Calculations on a C-for-N substitution (CN) in Zr4BN2 (Cmcm, No. 63) (1 out of 12) with r²SCAN yield an average DOS within approximately ±0.4 eV of the Fermi level of 0.412 states/eV per atom.
Calculations on Co3Pd2Ni3 (P3m1, No. 156) with PBEsol yield an average DOS within approximately ±0.4 eV of the Fermi level of 1.175 states/eV per atom, a spin polarization ratio near the Fermi energy of -67.61 %, a polycrystalline shear modulus in the Voigt-Reuss-Hill approximation of 87.29 GPa, a modulus of elasticity (Hill average) of 231.4 GPa, an elastic modulus C11 of 358.7 GPa and an elastic modulus C12 of 170.1 GPa.